DFT results

DFT-HSE06 gives Ga substituting for Al near the interface of Al2O3 with the cation-terminated In0.5Ga0.5As(001) surface (1.6 Å into the amorphous Al2O3 from interface 2, the lower cation-terminated (001) face of In0.5Ga0.5As against Al2O3, at a site bonded to 4 O) (remark: one site in one model; shallow levels aren't counted; includes a wider rearrangement of the stack) a defect charge q stable over the whole In0.5Ga0.5As bandgap of 0.00 e.